Computed values

Sr3Ga2O6 in #139 / strained cells' stresses (r2SCAN) / longitudinal modulus M passed to AMSET 208 GPa
CsTlTe5 in #63 / r2SCAN's bands fitted to HSE06's (with spin-orbit coupling) / HSE06+SOC band gap of the bands used 0.56 eV
Ag2CuCoO4 in #10 / r2SCAN / maximum local moment m_max 0.93 Bohr magnetons / saturation magnetic polarisation Js 0.00 T / energy advantage of parallel spin alignment over the best alternative arrangement -5 meV per magnetic atom
Cd3Te2S in #156 / r2SCAN+rVV10 / bulk elastic modulus 47 GPa
spinel CuIn5S8, (100) face / r2SCAN / surface energy γ 0.34 J m-2
CdPo in #216, (100) face / r2SCAN / surface energy γ 0.25 J m-2
Li4Zn3In in #115 / r2SCAN, harmonic / highest phonon frequency calculated with r2SCAN 414 cm⁻¹ / lowest wavenumber of the cell-doubling phonons calculated with r2SCAN (negative if imaginary) 54 cm⁻¹ / upper-to-lower edge frequency ratio of the lowest phonon band gap (r2SCAN, 1 if no gap) 1.5 / 1D u_rms(Zn) at 0 K (r2SCAN) 0.0503 Å / mean vibration frequency of zinc atoms with the r²SCAN meta-GGA 116 cm⁻¹ / ⟨F⟩_Zn (r²SCAN) 60 N/m
Cu3Co3Te2O12 in #148 / r2SCAN+U / bulk elastic modulus 163 GPa
SmAgO2 in R-3m / HSEsol, of the electrons alone, at long wavelengths / n_max − n_min 0.072 / refractive index 2.072
Nb2CuAl3 in #166 / r2SCAN+rVV10 / width of the spectral range with hyperbolic behavior 0.00 eV / chroma 3 / L* 77 / color coordinate a* 2 / b* -2 / minimum plasma energy over polarizations 1.90 eV
ordered Mg0.4Cd0.2Zn0.4Se in #44 / HSEsol / εs 8.1
Ta2C in #60 / r2SCAN / bulk elastic modulus 282 GPa